DFT results

r2SCAN + T-matrix and Boltzmann transport run on 4H-silicon carbide, substitutional Fe impurity at the C site, 4H, Fe_C(k), q = 0, relaxed to an off-site Fe_i–V_C-like geometry, n_def = 1×10²⁰ cm⁻³, orientational average (remark: this method missed its lab check) finished: loss of lattice thermal conductivity (LTC) at 300 K = 65 %, additional thermal resistivity at 300 K = 4.3 m K/kW
HSE06 (partly with r2SCAN force constants) + T-matrix and Boltzmann transport run on C (carbon) (Fd-3m), Ca on a lattice site, charge state -2, free-carrier scattering neglected, defect concentration 1 × 10²⁰ cm⁻³ (remark: the same calculation in r2SCAN missed its lab check on dopants that give free carriers; from a small supercell, whose images affect the defect strongly) finished: loss of lattice thermal conductivity (LTC) at 300 K = 81 %, additional thermal resistivity at 300 K = 1.6 m K/kW